Computed values

Q: What does LAK on r2SCAN geometries give for a Zn atom (bonded to 6 O; 3.93 Å from the defect) at interstitial H (charge -1; as a hydroxyl; nearest metals Ga at 2.4 Å, Ga at 2.5 Å, Ga at 2.7 Å, In at 2.8 Å and Ga at 2.9 Å) in amorphous InGaZnO4 (a-InGaZnO4) (remark: such values missed their lab check; a learned potential made the glass; it may ionize in a larger cell; metals trap two of the electrons, and in HSE06 such forms are almost never as stable as charge +1)?
A: The ⁶⁷Zn quadrupole coupling constant (C_Q) is 20.8 MHz.

Q: What does r2SCAN+rVV10 give for the reaction H2 → H* + H* (dissociative adsorption) on adsorbate-free TiN(100) (in-plane supercell area 1.16 nm²)?
A: The qB(reacting Ti, TS) is 1.86 e and the qB(reacting N, TS) is -1.73 e.

Q: What does transition-state theory on r2SCAN+rVV10 give for the reaction O-[C3H9Si]* + MoO2Cl2 → O-MoOCl2(O[C3H9Si])* at a full inhibitor layer of (dimethylamino)trimethylsilane (bound by SiMe3(NMe2) + H* → SiC3H9* + C2H7N; 2.7 per nm²), less one molecule per cell, on amorphous MoO3 with an OH density of 4.1 nm⁻², as a model of native Mo oxide (1.46 nm² periodic slab, gas held at 10 Pa) (remark: not checked against measurements; from a constrained structure, not a true saddle; one patch of a glass that a learned potential made; the product can fall back, so it assumes a further step that takes 1 s; with estimated vibrations)?
A: The base-10 logarithm of the per-site net rate in s⁻¹ at 250 °C, assuming no competing reactions is -15.0, the base-10 logarithm of the per-site net rate in s⁻¹ at 400 °C, assuming no competing reactions is -13.4 and the base-10 logarithm of the per-site net rate in s⁻¹ at 550 °C, assuming no competing reactions is -13.5.

Task: estimate the PBEsol on r2SCAN+rVV10 geometries result for the short-circuited NbN(111)/wz-Al0.75Y0.25N(0001)/NbN(111) heterostructure with each electrode terminated by its N plane (single-domain film of 8 cation layers, zigzag-chain ordering of the minority cation, abrupt interfaces, rocksalt NbN coherently strained to the film) (remark: the same calculation in HSE06 missed its lab check; the electrode is strained by up to 7.4%; an electrode reconstructed).
Answer: Schottky barrier for electrons ΦBn (P away from the contact) 1.83 eV, conduction-band offset from the electrode Fermi level (P toward the interface) 1.54 eV, hole Schottky barrier height with polarization pointing away from the interface 0.94 eV and hole barrier Φh at the interface with positive bound polarization charge 1.23 eV